Simulation summary

Ga2SeS, isolated sheet, +2% uniaxial strain along the shortest lattice vector; revTPSS (remark: doubtful); valence band maximum below the vacuum level 5.97 eV
InAl2Sb3 [P3m1]; DFT-LDA; crystal density 4.868 g cm⁻³; average distance from each atom to its closest neighbor 2.673 Å; unit cell dimension a 4.412 Å; c-axis length 10.80 Å; ⟨d_NN⟩ (Sb site, 4-fold coordination) 2.703 Å